Formula, Symmetry, Functional, Average DOS within approximately ±0.2 eV of the Fermi level [states/eV per atom], Electron spin polarization in an energy window around EF [%], Highest spin magnetic moment among all atomic sites [Bohr magnetons]
Co6In2SnSb, P-6m2, BLYP, 1.569, -59.17, 1.215